DFT results

## Y3PSe2 in Immm
DFT-r2SCAN results
calculated band gap: 0.0 eV

## monoclinic Y2ZrN3 in #12
DFT-r2SCAN results
calculated band gap: 0.0 eV

## triclinic Cu2ZnSiTeS3 in #1
DFT-HSE06 results
calculated band gap: 2.3 eV

## monoclinic Cd2Sn2Sb3P in #5
DFT-HSE06 results
calculated band gap: 0.3 eV

## monoclinic CsSe4 in #14
r2SCAN+rVV10 results
calculated band gap: 1.1 eV

## α-SnS in #62
DFT-HSE06 results
calculated band gap: 1.2 eV
measured: band gap = 1.1 eV

## orthorhombic HgSO4·H2O in #33
DFT-HSE06 results
calculated band gap: 3.8 eV

## InGaO3 II
DFT-HSE06 results
calculated band gap: 3.3 eV
measured: InGaO3 (β-Ga2O3 type, C2/m): band gap = 3.3 eV (approximate)